When interstitial H in NiSi2 (Fm-3m) (under 1 bar of H2, if no compound forms) is calculated with RPBE on rescaled r2SCAN geometries (remark: not checked against measurements), the log10 of the hydrogen solubility (atoms per host atom) at 100 °C is -25.4, the log10 of the hydrogen solubility (atoms per host atom) at 400 °C is -15.1 and the log10 of the hydrogen solubility (atoms per host atom) at 800 °C is -10.3.
We ran DFT-r2SCAN on an In atom (bonded to 5 O at 2.07 to 2.44 Å) in amorphous In-Ga-Zn-O (In:Ga:Zn = 4:1:1) (defect-free, melt-quenched sample 6) (remark: such values missed their lab check, which had only other elements; a learned potential made the glass) and found that its indium-115 quadrupolar coupling C_Q is 179 MHz and its EFG tensor asymmetry is 0.57.
When an O atom (bonded to 1 Ga and 3 Zn; 2.89 Å from the defect) at interstitial H (charge +1; as a hydroxyl; nearest metals Ga at 2.5 Å, Zn at 2.6 Å, Zn at 2.7 Å, Ga at 2.8 Å and Zn at 3.0 Å) in amorphous Ga-Zn-O with Ga:Zn = 1:2 is calculated with HSE06 on r2SCAN geometries (remark: such values missed their lab check; a learned potential made the glass; includes a lasting rearrangement of the glass), the NQCC C_Q for ¹⁷O is 1.33 MHz.
When a surface Ga atom (bonded to 3 As, and to N of the adsorbate; 0.1 Å below the adsorbate-free surface's top heavy atom) beside the adsorbed product of the step NH3 → NH2* + H* (NH3 dissociates at a bond to H) on pristine GaAs (110) facet (adsorbed at an areal density of 0.74/nm²) is calculated with r2SCAN ΔSCF on r2SCAN+rVV10 geometries (remark: its lab check passed, but had no case like this; its calibration, in a metal, may not carry over; the product may have lower forms), the Ga 2p3/2 core-level binding energy (CLBE, from the surface's pre-adsorption vacuum level, aligned to one measured peak) is 1121.53 eV.
When iron diffusion by exchange with a vacancy in Hf (No. 194) (substituting for Hf, as a complex with a vacant Hf site) is calculated with PBEsol on r2SCAN geometries (remark: not checked against measurements), the migration energy in the (001) plane is 0.69 eV, the upper bound on the migration barrier for three-dimensional diffusion is 0.69 eV, the energy of the highest solute–vacancy exchange transition state above the lowest-energy solute–vacancy pair is 0.71 eV and the impurity–vacancy binding energy (positive if attractive) is 0.04 eV.
We ran r2SCAN ΔSCF on HSE06 geometries on a Si atom (bonded to 4 O at 1.58 to 1.69 Å; 2.7 Å from the defect's centre; 1.0 Å into the amorphous SiO2 from the interface) at an O vacancy with added H (charge +1; 0.4 Å into the orthorhombic Hf0.5Zr0.5O2 from the interface) in a stack of o-phase Hf0.5Zr0.5O2(100) on an amorphous SiO2 layer (remark: atoms' shifts narrowly missed their lab check; one small model of the interface; the alloy is an ordered stand-in; includes a wider rearrangement of the stack; the frozen core made Si's shifts 12% too large in test molecules) and found that its ΔEB(Si 2p) referenced to the average line position inside the a-SiO2 layer without the defect is 0.41 eV.
We ran HISS on H interstitial in an amorphous In-Ga mixed oxide (In:Ga = 1:2 by moles of metal) (structure 1, 180 atoms per cell) (remark: a learned potential made the glass; the activation energy is too high, to judge by measurements) and found that its percolation barrier for migration, referenced to the deepest site, charge +1 is 1.40 eV.
When a zinc vacancy defect adjacent to a sulfur substitutional on oxygen in B4 ZnO (charge -1, spin 1/2, about Cs symmetry, nucleus: O with 4 Zn at 1.96 to 1.98 Å, 3.48 Å from the atom with the most spin, mean of 2 alike) is calculated with DFT-HSE06 (remark: this charge is never the stable one), the ¹⁷O isotropic hyperfine coupling constant is -2.52 MHz, the anisotropic ¹⁷O hyperfine coupling constant b (A∥ = a + 2b) is -2.71 MHz, the e²qQ/h for ¹⁷O is -0.48 MHz, the asymmetry parameter of the electric-field-gradient (EFG) tensor is 0.16, the N↑ − N↓ in the atom's Voronoi cell is 0.015 electrons and the p-projected spin magnetization within the atom's PAW sphere is 0.013 electrons.